DFT results

wurtzite GaN (P63mc), O on N's site next to interstitial H, net spin 0 μB at charge +2 and 1 μB at charge +1, in a metastable form at charge +2 | DFT-HSE06 (remark: one charge is never the lowest (negative U); the pair isn't bound at some charges; such barriers missed their lab check, and real ones can be far lower) | classical activation energy for hole capture at charge +1, from the CC diagram 1.17 eV